Computed values

Compound & Space group & Theory & Vacuum work function [eV] \\
\hline
HfTa$_{2}$N(103) surface & Immm & r²SCAN+rVV10 & 3.88 \\